Y<sub>3</sub>Au<sub>4</sub>Ge<sub>2</sub>Si<sub>2</sub> (Immm, orthorhombic) | r²SCAN | principal EFG component V<sub>zz</sub> at the Au site: -9.74 ×10²¹ V/m² | η of the EFG at Au: 0.48 | magnitude of e²qQ/h at the Au site: 129 MHz | maximum gold nuclear quadrupole resonance (NQR) frequency: 66.9 MHz
HgCr<sub>2</sub>O<sub>7</sub> (P3<sub>2</sub>, trigonal) | r2SCAN+rVV10 | principal EFG component V<sub>zz</sub> at the Hg site: -47.1 ×10²¹ V/m² | η of the EFG at Hg: 0.28 | magnitude of e²qQ/h at the Hg site: 440 MHz | maximum mercury nuclear quadrupole resonance (NQR) frequency: 223 MHz
YPt<sub>2</sub>Si (Cmcm, orthorhombic) | r²SCAN | principal EFG component V<sub>zz</sub> at the Pt site: -14.0 ×10²¹ V/m² | η of the EFG at Pt: 0.98 | principal EFG component V<sub>zz</sub> at the Si site: -1.22 ×10²¹ V/m² | η of the EFG at Si: 0.74
ErPt<sub>2</sub>Sn (P6<sub>3</sub>/mmc, hexagonal) | r²SCAN | principal EFG component V<sub>zz</sub> at the Pt site: -12.2 ×10²¹ V/m² | η of the EFG at Pt: 0.00
MnIr2Pt (P4/mmm) | r²SCAN | principal EFG component V<sub>zz</sub> at the Mn site: 1.25 ×10²¹ V/m² | principal EFG component V<sub>zz</sub> at the Ir site: -5.16 ×10²¹ V/m² | η of the EFG at Ir: 0.24
LaYGaGe (Amm2, orthorhombic) | r²SCAN | principal EFG component V<sub>zz</sub> at the Ga site: -5.65 ×10²¹ V/m² | η of the EFG at Ga: 0.81 | magnitude of e²qQ/h at the Ga site: 23.4 MHz | maximum gallium nuclear quadrupole resonance (NQR) frequency: 12.9 MHz | principal EFG component V<sub>zz</sub> at the Ge site: 4.91 ×10²¹ V/m² | η of the EFG at Ge: 0.95
CaRhIr<sub>2</sub>Al<sub>4</sub> (R-3m, rhombohedral) | r²SCAN | principal EFG component V<sub>zz</sub> at the Ir site: 1.19 ×10²¹ V/m² | η of the EFG at Ir: 0.00 | magnitude of e²qQ/h at the Ir site: 23.5 MHz | maximum iridium nuclear quadrupole resonance (NQR) frequency: 11.8 MHz
NiRh<sub>2</sub>PtAl<sub>4</sub> (R-3m, rhombohedral) | r²SCAN | principal EFG component V<sub>zz</sub> at the Pt site: 1.24 ×10²¹ V/m² | η of the EFG at Pt: 0.00
Pd<sub>5</sub>Pt<sub>2</sub>Cu<sub>4</sub> (C2/m, monoclinic) | r²SCAN | principal EFG component V<sub>zz</sub> at the Pt site: -1.99 ×10²¹ V/m² | η of the EFG at Pt: 0.35
Zr2TiAuN (P4/mmm) | r²SCAN | principal EFG component V<sub>zz</sub> at the Au site: -8.86 ×10²¹ V/m² | η of the EFG at Au: 0.13 | magnitude of e²qQ/h at the Au site: 117 MHz | maximum gold nuclear quadrupole resonance (NQR) frequency: 58.8 MHz
ReIr (P-6m2) | r²SCAN | principal EFG component V<sub>zz</sub> at the Re site: 6.80 ×10²¹ V/m² | magnitude of e²qQ/h at the Re site: 319 MHz | maximum rhenium nuclear quadrupole resonance (NQR) frequency: 95.7 MHz | principal EFG component V<sub>zz</sub> at the Ir site: -13.9 ×10²¹ V/m² | η of the EFG at Ir: 0.00
HfPtAu (I4mm, tetragonal) | r²SCAN | principal EFG component V<sub>zz</sub> at the Hf site: -0.67 ×10²¹ V/m² | magnitude of e²qQ/h at the Hf site: 54.6 MHz | maximum hafnium nuclear quadrupole resonance (NQR) frequency: 11.7 MHz | principal EFG component V<sub>zz</sub> at the Pt site: -17.6 ×10²¹ V/m² | η of the EFG at Pt: 0.00
BaPtCuZn (R3m) | r²SCAN | principal EFG component V<sub>zz</sub> at the Pt site: 27.4 ×10²¹ V/m² | η of the EFG at Pt: 0.00
YRhPtAu (Pmmm) | r²SCAN | principal EFG component V<sub>zz</sub> at the Au site: -13.7 ×10²¹ V/m² | η of the EFG at Au: 0.06 | magnitude of e²qQ/h at the Au site: 181 MHz | maximum gold nuclear quadrupole resonance (NQR) frequency: 90.7 MHz
La<sub>3</sub>Ir<sub>2</sub>Si<sub>4</sub> (C2/m, monoclinic) | r²SCAN | principal EFG component V<sub>zz</sub> at the Ir site: 13.0 ×10²¹ V/m² | η of the EFG at Ir: 0.64 | magnitude of e²qQ/h at the Ir site: 257 MHz | maximum iridium nuclear quadrupole resonance (NQR) frequency: 137 MHz
Zr<sub>2</sub>AuGa<sub>3</sub> (Cm, monoclinic) | r²SCAN | principal EFG component V<sub>zz</sub> at the Au site: 14.1 ×10²¹ V/m² | η of the EFG at Au: 0.39 | magnitude of e²qQ/h at the Au site: 186 MHz | maximum gold nuclear quadrupole resonance (NQR) frequency: 95.5 MHz
FeAlIrO6 (P-31c) | r2SCAN+U | principal EFG component V<sub>zz</sub> at the Ir site: 6.26 ×10²¹ V/m² | η of the EFG at Ir: 0.00 | magnitude of e²qQ/h at the Ir site: 124 MHz | maximum iridium nuclear quadrupole resonance (NQR) frequency: 61.8 MHz
BaLa<sub>2</sub>Ni (R3m, rhombohedral) | r²SCAN | principal EFG component V<sub>zz</sub> at the Ba site: 1.37 ×10²¹ V/m² | η of the EFG at Ba: 0.00 | magnitude of e²qQ/h at the Ba site: 7.82 MHz | maximum barium nuclear quadrupole resonance (NQR) frequency: 3.91 MHz | principal EFG component V<sub>zz</sub> at the Ni site: -1.17 ×10²¹ V/m² | η of the EFG at Ni: 0.00
HfZr<sub>2</sub>Au (P4mm, tetragonal) | r²SCAN | principal EFG component V<sub>zz</sub> at the Au site: -21.0 ×10²¹ V/m² | η of the EFG at Au: 0.00
CsAu<sub>2</sub>F<sub>7</sub> (C2/c, monoclinic) | r²SCAN | principal EFG component V<sub>zz</sub> at the Au site: -24.8 ×10²¹ V/m² | η of the EFG at Au: 0.70
Ag₅AuTe₆ (No. 2) | r2SCAN+rVV10 | principal EFG component V<sub>zz</sub> at the Au site: 23.7 ×10²¹ V/m² | η of the EFG at Au: 0.47 | magnitude of e²qQ/h at the Au site: 313 MHz | maximum gold nuclear quadrupole resonance (NQR) frequency: 162 MHz
Ba2Au6InSi (R-3m) | r²SCAN | principal EFG component V<sub>zz</sub> at the Au site: -19.1 ×10²¹ V/m² | η of the EFG at Au: 0.11
Er2Au2Sn (P42/mnm) | r²SCAN | principal EFG component V<sub>zz</sub> at the Au site: -9.17 ×10²¹ V/m² | η of the EFG at Au: 0.74 | magnitude of e²qQ/h at the Au site: 121 MHz | maximum gold nuclear quadrupole resonance (NQR) frequency: 65.9 MHz
Au<sub>4</sub>Zn<sub>3</sub> (Im-3m, cubic) | r²SCAN | principal EFG component V<sub>zz</sub> at the Au site: 7.47 ×10²¹ V/m² | η of the EFG at Au: 0.00 | magnitude of e²qQ/h at the Au site: 98.8 MHz | maximum gold nuclear quadrupole resonance (NQR) frequency: 49.4 MHz
Ba5AuIn4 (P4/mmm) | r²SCAN | principal EFG component V<sub>zz</sub> at the Au site: -8.77 ×10²¹ V/m² | η of the EFG at Au: 0.00 | magnitude of e²qQ/h at the Au site: 116 MHz | maximum gold nuclear quadrupole resonance (NQR) frequency: 58.0 MHz
BaPt<sub>2</sub>Al (Pmmn, orthorhombic) | r²SCAN | principal EFG component V<sub>zz</sub> at the Pt site: 25.0 ×10²¹ V/m² | η of the EFG at Pt: 0.43
Rb<sub>4</sub>IrSbCl<sub>12</sub> (P4/mmm, tetragonal) | r2SCAN+rVV10 | principal EFG component V<sub>zz</sub> at the Ir site: -6.29 ×10²¹ V/m² | η of the EFG at Ir: 0.00
Ag<sub>14</sub>AuAs (Amm2, orthorhombic) | r²SCAN | principal EFG component V<sub>zz</sub> at the Au site: -6.02 ×10²¹ V/m² | η of the EFG at Au: 0.33 | magnitude of e²qQ/h at the Au site: 79.6 MHz | maximum gold nuclear quadrupole resonance (NQR) frequency: 40.5 MHz
Y<sub>3</sub>Pt<sub>4</sub>Ge<sub>4</sub> (Immm, orthorhombic) | r²SCAN | principal EFG component V<sub>zz</sub> at the Pt site: -13.6 ×10²¹ V/m² | η of the EFG at Pt: 0.12
Ta<sub>5</sub>Au (Cmmm, orthorhombic) | r²SCAN | principal EFG component V<sub>zz</sub> at the Au site: -4.70 ×10²¹ V/m² | η of the EFG at Au: 0.80 | magnitude of e²qQ/h at the Au site: 62.1 MHz | maximum gold nuclear quadrupole resonance (NQR) frequency: 34.2 MHz
Sc<sub>6</sub>IrAs<sub>2</sub> (P-62m, hexagonal) | r²SCAN | principal EFG component V<sub>zz</sub> at the Ir site: 20.9 ×10²¹ V/m² | η of the EFG at Ir: 0.00 | magnitude of e²qQ/h at the Ir site: 413 MHz | maximum iridium nuclear quadrupole resonance (NQR) frequency: 206 MHz
LaPt<sub>3</sub>Zn<sub>2</sub> (P6/mmm, hexagonal) | r²SCAN | principal EFG component V<sub>zz</sub> at the Pt site: -20.5 ×10²¹ V/m² | η of the EFG at Pt: 0.13